Simulation summary

r²SCAN+rVV10 with HSE06 band edges run on SrPd5 (0001) (P6/mmm) on top of Ta2O5 (100) (C2/c) (remark: this method failed a lab check: a barrier's change between two metals on one substrate) finished: electron barrier height = 0.496 eV, hole barrier height = 4.19 eV
r²SCAN+rVV10 with HSE06 band edges run on Pt (110) (Fm-3m) on top of CuAlSe2 (110) (I-42d) (remark: this method failed a lab check: a barrier's change between two metals on one substrate) finished: electron barrier height = 1.32 eV, hole barrier height = 0.988 eV
r²SCAN+rVV10 with HSE06 band edges run on Im-3m K(110) on P63/mmc MgMoN2(10-12) (remark: this method failed a lab check: a barrier's change between two metals on one substrate) finished: electron barrier height = 1.17 eV, hole barrier height = 0.114 eV
r²SCAN+rVV10 with HSE06 band edges run on Sr (10-11) (P6_3/mmc) on top of Ba2ZnN2 (001) (I4/mmm) (remark: this method failed a lab check: a barrier's change between two metals on one substrate) finished: electron barrier height = 0.142 eV, hole barrier height = 1.04 eV
r²SCAN+rVV10 with HSE06 band edges run on MoP2 (010) (Cmc2_1) on top of ScTaO4 (010) (P2/c) (remark: this method failed a lab check: a barrier's change between two metals on one substrate) finished: electron barrier height = 1.78 eV, hole barrier height = 4.01 eV
r²SCAN+rVV10 with HSE06 band edges run on WC (11-20) (P-6m2) on top of SrCO3 (001) (Pnma), fit 3 (remark: this method failed a lab check: a barrier's change between two metals on one substrate) finished: electron barrier height = 1.21 eV, hole barrier height = 5.20 eV
r²SCAN+rVV10 with HSE06 band edges run on Cr3C (010) (Pnma) on top of La2SiO5 (010) (P2_1/c) (remark: this method failed a lab check: a barrier's change between two metals on one substrate) finished: electron barrier height = 2.18 eV, hole barrier height = 4.06 eV
r²SCAN+rVV10 with HSE06 band edges run on ZrGe2 (010) (Cmcm) on top of Nd2O3 (0001) (P-3m1) (remark: this method failed a lab check: a barrier's change between two metals on one substrate; 4f levels left out) finished: electron barrier height = 1.28 eV, hole barrier height = 3.99 eV
r²SCAN with HSE06 band edges run on Sc3Si5 on GaAs(001) (remark: this method failed a lab check: a barrier's change between two contacts on one III–V crystal; this method failed a lab check: a barrier's change between two nitrides or other such compounds on Si or Ge) finished: electron barrier height = 0.352 eV, hole barrier height = 0.874 eV
r²SCAN+rVV10 with HSE06 band edges run on film of Ca (111) on LaScO3 (100) finished: electron barrier height = 1.25 eV
r²SCAN+rVV10 with HSE06 band edges run on TaN (11-20) (P-6m2) on top of Bi2TeO5 (100) (Aem2) (remark: this method failed a lab check: a barrier's change between two metals on one substrate) finished: electron barrier height = 1.75 eV, hole barrier height = 1.34 eV
r²SCAN+rVV10 with HSE06 band edges run on W2C (010) (Pbcn) on top of CuInSe2 (101) (I-42d) (remark: this method failed a lab check: a barrier's change between two metals on one substrate) finished: electron barrier height = -0.00260 eV, hole barrier height = 0.744 eV